DFT results

isolated system of one neutral chlorine atom and one neutral iron atom, lowest state identified, atoms colliding head-on, vs. initial relative kinetic energy; scalar-relativistic LDA (remark: not checked against measurements); minimum internuclear distance at a collision energy of 1 eV: 1.499 Å; minimum internuclear distance at a collision energy of 3 eV: 1.445 Å; minimum internuclear distance at a collision energy of 10 eV: 1.318 Å; minimum internuclear distance at a collision energy of 30 eV: 1.132 Å; minimum internuclear distance at a collision energy of 100 eV: 0.882 Å; minimum internuclear distance at a collision energy of 300 eV: 0.687 Å
isolated system of one neutral nitrogen atom and one neutral bismuth atom, lowest state identified, atoms colliding head-on, vs. initial relative kinetic energy; scalar-relativistic ωB97M-V (remark: not checked against measurements; lacks spin-orbit coupling, which matters here); minimum internuclear distance at a collision energy of 1 eV: 1.552 Å; minimum internuclear distance at a collision energy of 3 eV: 1.494 Å; minimum internuclear distance at a collision energy of 10 eV: 1.368 Å; minimum internuclear distance at a collision energy of 30 eV: 1.191 Å; minimum internuclear distance at a collision energy of 100 eV: 0.944 Å; minimum internuclear distance at a collision energy of 300 eV: 0.711 Å
isolated system of one neutral nitrogen atom and one neutral selenium atom, lowest state identified, atoms colliding head-on, vs. initial relative kinetic energy; scalar-relativistic PBE0 (remark: not checked against measurements); minimum internuclear distance at a collision energy of 1 eV: 1.311 Å; minimum internuclear distance at a collision energy of 3 eV: 1.266 Å; minimum internuclear distance at a collision energy of 10 eV: 1.166 Å; minimum internuclear distance at a collision energy of 30 eV: 1.021 Å; minimum internuclear distance at a collision energy of 100 eV: 0.812 Å; minimum internuclear distance at a collision energy of 300 eV: 0.591 Å
an isolated pair of neutral Se and Os atoms, lowest electronic state found, head-on collision, by centre-of-mass energy; scalar-relativistic LDA (remark: not checked against measurements); minimum internuclear distance at a collision energy of 300 eV: 0.913 Å; minimum internuclear distance at a collision energy of 1000 eV: 0.678 Å; minimum internuclear distance at a collision energy of 3000 eV: 0.502 Å
isolated system of one neutral boron atom and one neutral rhodium atom, lowest state identified, atoms colliding head-on, vs. initial relative kinetic energy; scalar-relativistic ωB97M-V (remark: not checked against measurements); minimum internuclear distance at a collision energy of 1 eV: 1.255 Å; minimum internuclear distance at a collision energy of 3 eV: 1.215 Å; minimum internuclear distance at a collision energy of 10 eV: 1.118 Å; minimum internuclear distance at a collision energy of 30 eV: 0.976 Å; minimum internuclear distance at a collision energy of 100 eV: 0.782 Å; minimum internuclear distance at a collision energy of 300 eV: 0.581 Å
isolated system of one neutral barium atom and one neutral mercury atom, lowest state identified, atoms colliding head-on, vs. initial relative kinetic energy; scalar-relativistic ωB97M-V (remark: not checked against measurements); minimum internuclear distance at a collision energy of 1000 eV: 0.786 Å; minimum internuclear distance at a collision energy of 3000 eV: 0.578 Å
isolated system of one neutral bromine atom and one neutral antimony atom, lowest state identified, atoms colliding head-on, vs. initial relative kinetic energy; scalar-relativistic Hartree-Fock (remark: not checked against measurements); minimum internuclear distance at a collision energy of 1000 eV: 0.678 Å; minimum internuclear distance at a collision energy of 3000 eV: 0.4769 Å
an isolated pair of neutral O and Ga atoms, lowest electronic state found, head-on collision, by centre-of-mass energy; scalar-relativistic r²SCAN (remark: not checked against measurements); minimum internuclear distance at a collision energy of 1 eV: 1.294 Å; minimum internuclear distance at a collision energy of 3 eV: 1.252 Å; minimum internuclear distance at a collision energy of 10 eV: 1.152 Å; minimum internuclear distance at a collision energy of 30 eV: 1.004 Å; minimum internuclear distance at a collision energy of 100 eV: 0.788 Å; minimum internuclear distance at a collision energy of 300 eV: 0.579 Å
isolated system of one neutral phosphorus atom and one neutral lead atom, lowest state identified, atoms colliding head-on, vs. initial relative kinetic energy; scalar-relativistic PBE0 (remark: not checked against measurements); minimum internuclear distance at a collision energy of 300 eV: 0.845 Å; minimum internuclear distance at a collision energy of 1000 eV: 0.603 Å; minimum internuclear distance at a collision energy of 3000 eV: 0.420 Å
an isolated pair of neutral H and B atoms, lowest electronic state found, head-on collision, by centre-of-mass energy; scalar-relativistic ωB97M-V (remark: not checked against measurements); minimum internuclear distance at a collision energy of 1000 eV: 0.0550 Å
isolated system of one neutral calcium atom and one neutral hafnium atom, lowest state identified, atoms colliding head-on, vs. initial relative kinetic energy; scalar-relativistic MP2 (remark: not checked against measurements; lacks spin-orbit coupling, which matters here); minimum internuclear distance at a collision energy of 1 eV: 2.409 Å; minimum internuclear distance at a collision energy of 3 eV: 2.076 Å; minimum internuclear distance at a collision energy of 10 eV: 1.664 Å; minimum internuclear distance at a collision energy of 30 eV: 1.372 Å; minimum internuclear distance at a collision energy of 100 eV: 1.076 Å
isolated system of one neutral zirconium atom and one neutral barium atom, lowest state identified, atoms colliding head-on, vs. initial relative kinetic energy; scalar-relativistic r²SCAN (remark: not checked against measurements); minimum internuclear distance at a collision energy of 300 eV: 0.976 Å; minimum internuclear distance at a collision energy of 1000 eV: 0.709 Å; minimum internuclear distance at a collision energy of 3000 eV: 0.507 Å
isolated system of one neutral tin atom and one neutral lanthanum atom, lowest state identified, atoms colliding head-on, vs. initial relative kinetic energy; scalar-relativistic Hartree-Fock (remark: not checked against measurements); minimum internuclear distance at a collision energy of 1000 eV: 0.744 Å; minimum internuclear distance at a collision energy of 3000 eV: 0.535 Å
isolated system of one neutral gallium atom and one neutral platinum atom, lowest state identified, atoms colliding head-on, vs. initial relative kinetic energy; scalar-relativistic MP2 (remark: not checked against measurements; lacks spin-orbit coupling, which matters here); minimum internuclear distance at a collision energy of 1 eV: 1.720 Å; minimum internuclear distance at a collision energy of 3 eV: 1.667 Å; minimum internuclear distance at a collision energy of 10 eV: 1.544 Å; minimum internuclear distance at a collision energy of 30 eV: 1.368 Å; minimum internuclear distance at a collision energy of 100 eV: 1.131 Å
isolated system of one neutral beryllium atom and one neutral tantalum atom, lowest state identified, atoms colliding head-on, vs. initial relative kinetic energy; scalar-relativistic CCSD(T) (remark: not checked against measurements); minimum internuclear distance at a collision energy of 300 eV: 0.576 Å; minimum internuclear distance at a collision energy of 1000 eV: 0.3844 Å; minimum internuclear distance at a collision energy of 3000 eV: 0.246 Å
isolated system of one neutral chromium atom and one neutral niobium atom, lowest state identified, atoms colliding head-on, vs. initial relative kinetic energy; scalar-relativistic Hartree-Fock (remark: not checked against measurements); minimum internuclear distance at a collision energy of 3 eV: 1.940 Å; minimum internuclear distance at a collision energy of 10 eV: 1.547 Å; minimum internuclear distance at a collision energy of 30 eV: 1.266 Å; minimum internuclear distance at a collision energy of 100 eV: 1.007 Å; minimum internuclear distance at a collision energy of 300 eV: 0.800 Å; minimum internuclear distance at a collision energy of 1000 eV: 0.586 Å
an isolated pair of neutral Li and Sb atoms, lowest electronic state found, head-on collision, by centre-of-mass energy; scalar-relativistic PBE0 (remark: not checked against measurements); minimum internuclear distance at a collision energy of 1000 eV: 0.3344 Å; minimum internuclear distance at a collision energy of 3000 eV: 0.202 Å
isolated system of one neutral nickel atom and one neutral bismuth atom, lowest state identified, atoms colliding head-on, vs. initial relative kinetic energy; scalar-relativistic ωB97M-V (remark: not checked against measurements; lacks spin-orbit coupling, which matters here); minimum internuclear distance at a collision energy of 1 eV: 1.932 Å; minimum internuclear distance at a collision energy of 3 eV: 1.830 Å; minimum internuclear distance at a collision energy of 10 eV: 1.637 Å; minimum internuclear distance at a collision energy of 30 eV: 1.410 Å; minimum internuclear distance at a collision energy of 100 eV: 1.147 Å; minimum internuclear distance at a collision energy of 300 eV: 0.909 Å
an isolated pair of neutral Sb and La atoms, lowest electronic state found, head-on collision, by centre-of-mass energy; scalar-relativistic MP2 (remark: not checked against measurements); minimum internuclear distance at a collision energy of 1 eV: 2.176 Å; minimum internuclear distance at a collision energy of 3 eV: 2.088 Å; minimum internuclear distance at a collision energy of 10 eV: 1.899 Å; minimum internuclear distance at a collision energy of 30 eV: 1.639 Å; minimum internuclear distance at a collision energy of 100 eV: 1.310 Å; minimum internuclear distance at a collision energy of 300 eV: 1.018 Å
isolated system of one neutral titanium atom and one neutral rubidium atom, lowest state identified, atoms colliding head-on, vs. initial relative kinetic energy; scalar-relativistic r²SCAN (remark: not checked against measurements; r2SCAN's free Ti atom has a configuration that isn't the lowest in CCSD(T)); minimum internuclear distance at a collision energy of 1 eV: 2.244 Å; minimum internuclear distance at a collision energy of 3 eV: 1.972 Å; minimum internuclear distance at a collision energy of 10 eV: 1.664 Å; minimum internuclear distance at a collision energy of 30 eV: 1.379 Å; minimum internuclear distance at a collision energy of 100 eV: 1.067 Å
isolated system of one neutral hydrogen atom and one neutral molybdenum atom, lowest state identified, atoms colliding head-on, vs. initial relative kinetic energy; scalar-relativistic ωB97M-V (remark: not checked against measurements); minimum internuclear distance at a collision energy of 1 eV: 1.196 Å; minimum internuclear distance at a collision energy of 3 eV: 1.110 Å; minimum internuclear distance at a collision energy of 10 eV: 0.940 Å; minimum internuclear distance at a collision energy of 30 eV: 0.738 Å; minimum internuclear distance at a collision energy of 100 eV: 0.519 Å; minimum internuclear distance at a collision energy of 300 eV: 0.3382 Å
isolated system of one neutral iron atom and one neutral platinum atom, lowest state identified, atoms colliding head-on, vs. initial relative kinetic energy; scalar-relativistic CCSD(T) (remark: not checked against measurements; lacks spin-orbit coupling, which matters here); minimum internuclear distance at a collision energy of 30 eV: 1.324 Å; minimum internuclear distance at a collision energy of 100 eV: 1.077 Å
isolated system of one neutral chromium atom and one neutral strontium atom, lowest state identified, atoms colliding head-on, vs. initial relative kinetic energy; scalar-relativistic PBE0 (remark: not checked against measurements); minimum internuclear distance at a collision energy of 1000 eV: 0.574 Å; minimum internuclear distance at a collision energy of 3000 eV: 0.3957 Å
isolated system of one neutral technetium atom and one neutral hafnium atom, lowest state identified, atoms colliding head-on, vs. initial relative kinetic energy; scalar-relativistic LDA (remark: not checked against measurements; lacks spin-orbit coupling, which matters here); minimum internuclear distance at a collision energy of 1 eV: 1.594 Å; minimum internuclear distance at a collision energy of 3 eV: 1.559 Å; minimum internuclear distance at a collision energy of 10 eV: 1.473 Å; minimum internuclear distance at a collision energy of 30 eV: 1.335 Å; minimum internuclear distance at a collision energy of 100 eV: 1.131 Å
isolated system of one neutral strontium atom and one neutral hafnium atom, lowest state identified, atoms colliding head-on, vs. initial relative kinetic energy; scalar-relativistic MP2 (remark: not checked against measurements); minimum internuclear distance at a collision energy of 300 eV: 0.933 Å; minimum internuclear distance at a collision energy of 1000 eV: 0.689 Å; minimum internuclear distance at a collision energy of 3000 eV: 0.510 Å
isolated system of one neutral zirconium atom and one neutral iodine atom, lowest state identified, atoms colliding head-on, vs. initial relative kinetic energy; scalar-relativistic Hartree-Fock (remark: not checked against measurements); minimum internuclear distance at a collision energy of 1 eV: 2.166 Å; minimum internuclear distance at a collision energy of 3 eV: 2.069 Å; minimum internuclear distance at a collision energy of 10 eV: 1.866 Å; minimum internuclear distance at a collision energy of 30 eV: 1.602 Å; minimum internuclear distance at a collision energy of 100 eV: 1.269 Å; minimum internuclear distance at a collision energy of 300 eV: 0.972 Å
an isolated pair of neutral B and K atoms, lowest electronic state found, head-on collision, by centre-of-mass energy; scalar-relativistic LDA (remark: not checked against measurements); minimum internuclear distance at a collision energy of 1000 eV: 0.2984 Å; minimum internuclear distance at a collision energy of 3000 eV: 0.1715 Å
isolated system of one neutral calcium atom and one neutral indium atom, lowest state identified, atoms colliding head-on, vs. initial relative kinetic energy; scalar-relativistic MP2 (remark: not checked against measurements); minimum internuclear distance at a collision energy of 1 eV: 2.412 Å; minimum internuclear distance at a collision energy of 3 eV: 2.123 Å; minimum internuclear distance at a collision energy of 10 eV: 1.769 Å; minimum internuclear distance at a collision energy of 30 eV: 1.442 Å; minimum internuclear distance at a collision energy of 100 eV: 1.109 Å; minimum internuclear distance at a collision energy of 300 eV: 0.836 Å
isolated system of one neutral krypton atom and one neutral mercury atom, lowest state identified, atoms colliding head-on, vs. initial relative kinetic energy; scalar-relativistic CCSD(T) (remark: not checked against measurements); minimum internuclear distance at a collision energy of 1 eV: 2.604 Å; minimum internuclear distance at a collision energy of 3 eV: 2.241 Å; minimum internuclear distance at a collision energy of 10 eV: 1.854 Å; minimum internuclear distance at a collision energy of 30 eV: 1.534 Å; minimum internuclear distance at a collision energy of 100 eV: 1.217 Å; minimum internuclear distance at a collision energy of 300 eV: 0.963 Å
isolated system of one neutral cadmium atom and one neutral iridium atom, lowest state identified, atoms colliding head-on, vs. initial relative kinetic energy; scalar-relativistic PBE0 (remark: not checked against measurements); minimum internuclear distance at a collision energy of 300 eV: 0.986 Å; minimum internuclear distance at a collision energy of 1000 eV: 0.744 Å; minimum internuclear distance at a collision energy of 3000 eV: 0.548 Å
isolated system of one neutral helium atom and one neutral copper atom, lowest state identified, atoms colliding head-on, vs. initial relative kinetic energy; scalar-relativistic CCSD(T) (remark: not checked against measurements); minimum internuclear distance at a collision energy of 1000 eV: 0.223 Å; minimum internuclear distance at a collision energy of 3000 eV: 0.1238 Å
isolated system of one neutral hydrogen atom and one neutral tantalum atom, lowest state identified, atoms colliding head-on, vs. initial relative kinetic energy; scalar-relativistic ωB97M-V (remark: not checked against measurements; lacks spin-orbit coupling, which matters here); minimum internuclear distance at a collision energy of 1 eV: 1.228 Å; minimum internuclear distance at a collision energy of 3 eV: 1.140 Å; minimum internuclear distance at a collision energy of 10 eV: 0.968 Å; minimum internuclear distance at a collision energy of 30 eV: 0.764 Å; minimum internuclear distance at a collision energy of 100 eV: 0.542 Å